Simulation summary

We ran hybrid DFT (HSE06) on Mg_Ga–Mn_Ga in wurtzite gallium(III) nitride (P63mc) (charge 0, spin 3/2, about Cs symmetry, nucleus: Ga with 4 N at 1.93 to 2.01 Å, 3.18 Å from the atom with the most spin) (remark: the isotropic part lacks core polarization) and found that its ⁶⁹Ga principal hyperfine coupling constant (smallest in magnitude) is 16.8 MHz, its intermediate-magnitude principal value of the ⁶⁹Ga hyperfine tensor is 17.0 MHz and its ⁶⁹Ga principal hyperfine coupling constant (largest in magnitude) is 19.6 MHz.
We ran hybrid DFT (HSE06) on Cl on O's site next to Mg on Ga's site in β-Ga2O3 (C2/m) (charge +1, spin 1/2, on the O site with 3 Ga at a mean 1.91 Å and the Ga site with 6 O at a mean 2.00 Å, about C1 symmetry, nucleus: Ga with 4 O at 1.81 to 1.92 Å, 1.92 Å from the atom with the most spin) (remark: the isotropic part lacks core polarization) and found that its ⁶⁹Ga principal hyperfine coupling constant (smallest in magnitude) is -74.3 MHz, its intermediate-magnitude principal value of the ⁶⁹Ga hyperfine tensor is -79.5 MHz and its ⁶⁹Ga principal hyperfine coupling constant (largest in magnitude) is -82.5 MHz.